TiC (space group Fm-3m), P migration by the interstitial mechanism, at rest P takes a site of C and pushes that atom out, at the highest saddle for diffusion in three dimensions, P next to 2 C and 1 Ti, host Ti displaced off the lattice sites by r2SCAN meta-GGA -> P Bader charge 1.19 e, P Bader volume 8.5 Å^3